DFT results

Crystal & Space group & Case & Functional & Remark & Result \\
\hline
Mg3Sc4Rh(110) slab & P4/mmm & 9.2 Å film & r²SCAN & - & surface energy 1.16 J/m2 \\
K2CdGeO4 & I-4 & - & HSE & - & atomic volume 17.0 A^3/atom \\
SrCa3Pd4 & P4/mmm & - & GGA-PBEsol & - & N(E) within ~0.4 eV of EF 0.381 states/eV per atom \\
Ag2P2O7 & C2/m & - & r²SCAN & - & N(E) within ~0.4 eV of EF 0.296 states/eV per atom \\
MgCu4P2(001) slab & P42/mnm & 9.3 Å film & HSEsol & - & workfunction 5.12 eV \\
Ba4Zn2BiSb3 & Cm & - & HSE & - & computed Eg 0.66 eV \\
Hf3Mo2Pd & Cmmm & - & r²SCAN+SOC & - & N(E) within ~0.2 eV of EF 0.959 states/eV per atom \\
Mg2Sc6C & Fm-3m & neutral Mg vacancy, 36-atom cell & HSEsol & doubtful: the average over energy may be far from the value at the Fermi level itself, and can even change the other way & N(E) within ~0.4 eV of EF 0.755 states/eV per atom \\
KNaNbOF5 & P4/nmm & (100) surface, 6.0 Å film & GGA-PBEsol & - & ionization potential (IP) 8.03 eV \\
Ca5As3 & P63/mcm & Si-for-As substitution (SiAs), 16.7% Si & GGA-PBEsol & - & N(E) within ~0.4 eV of EF 0.262 states/eV per atom \\
Sc2TaNbGe2 & P-4m2 & (001) surface, 14.7 Å film & vdW-DF-C09 & - & N(E) within ~0.2 eV of EF 0.892 states/eV per atom \\
Mn6Fe2Co & Immm & - & PET-OMat-S (machine-learned potential) & - & GH 71.37 GPa; Hill-averaged Young's modulus 189.6 GPa; maximum zone-centre phonon frequency ω_max of the modelled cell 277.8 cm^-1; Voigt-Reuss-Hill Poisson ratio ν_VRH 0.328; polycrystalline longitudinal sound velocity 5.806 km/s; S-wave velocity of the polycrystalline material 2.935 km/s \\
InAlS2(010) slab & Ima2 & 13.5 Å film & HSE & - & E_vac − E_CBM 3.51 eV \\
SrRhGe2Si & I4mm & neutral interstitial Rh (Rh_i), 25-atom cell & HISS & - & N(E) within ~0.4 eV of EF 0.319 states/eV per atom \\
LaPdZnGe2 & I-4m2 & neutral missing Ge atom (VGe), 25-atom cell & optPBE-vdW & - & N(E) within ~0.4 eV of EF 0.401 states/eV per atom \\
Hf4MnFe3 & P4/mmm & neutral Hf-on-Mn antisite (HfMn), 32-atom cell, from the pure elements & r²SCAN & doubtful: it includes the strain energy of another functional's geometry & E_f 2.42 eV \\